Ba2 Mn1 O6 Zr1 (Fm-3m, #225), 600 K by r2SCAN+U → 3rd-order/2nd-order force ratio in percent for thermal displacements with classical statistics 19, Γ_4ph as a percentage of Γ_total for heat-carrying phonons 8, wave-like tunneling share of κL in percent 8
Mg2 P4 Si1 Sn1 (I-4, #82), 300 K by DFT-r2SCAN → frequency below which phonons contribute 50% of κL 51 cm-1, frequency below which phonons contribute 90% of κL 150 cm-1